Simulation summary

Q: What does r2SCAN give for tetragonal Fe$_{4}$Co$_{5}$Ge$_{3}$ in #119?
A: The maximum atomic magnetic moment μ$_{max}$ is 3.05 μB, the μ_0M_s is 1.45 T, the absolute value of the spin polarization at E$_{F}$ is 59 % and the ferromagnetic stabilization energy relative to the lowest competing magnetic order is 118 meV per magnetic atom.